DFT results

[GGA-PBE] Na2SrSnO4 in P-6m2: density = 3.980 g/cc, average nearest-neighbour interatomic distance = 2.185 Å, a = 4.033 Å, unit-cell parameter c = 9.366 Å, average nearest-neighbor distance at the 3-coordinate Sr site = 2.329 Å